DFT results

When Gd4Y12O23 (P1) is calculated with DFT (r2SCAN), the density is 5.65 g/cm³, the energy above competing phases is 23 meV/atom and the cohesive energy is 7.11 eV/atom.
We ran DFT (r2SCAN) on RhIrPt (P4/nmm, no. 129) and found that its bulk modulus is 308 GPa.
When ScHf2IrGeAs (Pmmn, no. 59) is calculated with DFT (r2SCAN), the volume is 19.2 Å³ per atom.
When CaCo3V4O12 (P1, no. 1) is calculated with r²SCAN+U, the bulk modulus is 211 GPa.